First-principles data

| formula | case | method | length of the new Cl-Ge bond in the product [Å] | length of the new B-Ge bond in the product [Å] |
|---|---|---|---|---|
| otherwise clean germanium (001)-(2×1) surface | reaction BCl2* → BCl* + Cl* (decomposition of an adsorbed fragment; the group's Cl moves to a surface Ge atom that is two bonds from its site, and its B atom bonds to a surface Ge atom that is two bonds from its site) at the two atoms of one dimer (Ge-BCl2 and Ge-Cl), 2.56 nm² supercell | r2SCAN+rVV10 | 2.20 | 2.08 |